Q: What does scalar-relativistic r2SCAN give for an isolated system of two neutral boron atoms (lowest electronic state found, head-on collision, by centre-of-mass energy) (remark: not checked against measurements)?
A: The minimum interatomic separation R_min in a collision at 1000 eV is 0.1621 Å and the minimum interatomic separation R_min in a collision at 3000 eV is 0.0777 Å.